DFT results

Crystal & Symmetry & Functional & Remark & Atomic volume [Å³ per atom] \\
\hline
monoclinic MnCo$_{3}$Ni$_{6}$ & P2$_{1}$/m & MEAM (force field) & - & 11.1 \\
Mn2Au4Pd3 & C2/m & PET-OMat-S (machine-learned potential) & not the ground state & 16.3 \\